Task: estimate the HSEsol result for In incorporated on the Sn sublattice in Ag6SnSb (P4/mmm, #123) (1 in 4).
Answer: mean density of states in a window of roughly ±0.4 eV centred on E_F 0.249 states/eV per atom

Q: What does HSE12s give for Ge incorporated on the Sn sublattice in D019 Ti3Sn (P6_3/mmc, #194) (1 in 6)?
A: The mean density of states in a window of roughly ±0.4 eV centred on E_F is 0.787 states/eV per atom.

Task: estimate the MS-PBEl result for Au incorporated on the Pd sublattice in 1T-PdTe2 (1 in 9).
Answer: mean density of states in a window of roughly ±0.4 eV centred on E_F 0.475 states/eV per atom

Task: estimate the N12 result for Zr5Sb3S (P6_3/mcm, #193).
Answer: mean density of states in a window of roughly ±0.4 eV centred on E_F 0.539 states/eV per atom

Task: estimate the SCAN result for Ti5VPb2O (Cm, #8).
Answer: mean density of states in a window of roughly ±0.4 eV centred on E_F 0.850 states/eV per atom

Q: What does r2SCAN+D3(BJ)+SOC give for the neutral Ag self-interstitial in Ag9ZnIn2 (P4/mmm, #123) (24-atom cell)?
A: The mean density of states in a window of roughly ±0.4 eV centred on E_F is 0.268 states/eV per atom.

Q: What does BEEF-vdW give for a neutral Ga vacancy in ZrFeCoGa (F-43m) (32-atom cell)?
A: The mean density of states in a window of roughly ±0.4 eV centred on E_F is 1.004 states/eV per atom.

Task: estimate the r2SCAN+D3(BJ)-ATM result for Au incorporated on the Zn sublattice in La2Pt3Zn2 (P2_1/m, #11) (1 in 8).
Answer: mean density of states in a window of roughly ±0.4 eV centred on E_F 0.473 states/eV per atom

Q: What does HSE06 give for N substituting for O (site 2 of 4) in InCuGa2O4 (P-1) (1 in 16)?
A: The mean density of states in a window of roughly ±0.4 eV centred on E_F is 0.083 states/eV per atom.

Task: estimate the PBEsol result for CrPt3 (P63/mmc).
Answer: mean density of states in a window of roughly ±0.4 eV centred on E_F 1.118 states/eV per atom, DOS spin polarization near E_F 56.77 %, G_H 103.8 GPa, Hill-averaged Young's modulus 275.2 GPa, second-order elastic constant C11 432.3 GPa and second-order elastic constant C12 190.0 GPa

Task: estimate the PBEsol result for Mg incorporated on the Ti sublattice (site 2 of 2) in Ni3Ti-type TiPd3 (1 in 12).
Answer: mean density of states in a window of roughly ±0.4 eV centred on E_F 0.292 states/eV per atom

Task: estimate the r2SCAN result for Y incorporated on the La sublattice (20-fold site) in La3Pt8Ni (R-3m, #166) (1 in 12).
Answer: mean density of states in a window of roughly ±0.4 eV centred on E_F 0.643 states/eV per atom